- Ba3NbAs3O [Pnma]: r²SCAN+rVV10 calculated band-gap energy 1.30 eV
- K<sub>2</sub>NaBa<sub>2</sub>Bi<sub>3</sub> [I-42m]: HSE06 calculated band-gap energy 0.06 eV
- OsBe<sub>2</sub>Si [F-43m]: HSE06 calculated band-gap energy 0.00 eV
- LuInGa<sub>2</sub>O<sub>6</sub> [Ibca]: r2SCAN calculated band-gap energy 2.93 eV
- InTeI [P3m1]: HSE06 calculated band-gap energy 1.80 eV
- Sr<sub>3</sub>P<sub>4</sub> [Fdd2]: HSE06 calculated band-gap energy 1.51 eV
- Hf3AsSe3 [P63/m]: r2SCAN calculated band-gap energy 0.00 eV
- RbNb(PO4)2 [R-3]: GW (G0W0 from r²SCAN) calculated band-gap energy 5.71 eV
- Au2O3 [Fdd2]: HSE06 calculated band-gap energy 2.54 eV
- LiW4O8 [P-4]: r2SCAN calculated band-gap energy 0.00 eV
- Li<sub>4</sub>Pd<sub>3</sub>Bi<sub>3</sub> [I-4m2]: r2SCAN calculated band-gap energy 0.00 eV
- BaTl<sub>3</sub> [Cmcm]: r2SCAN calculated band-gap energy 0.00 eV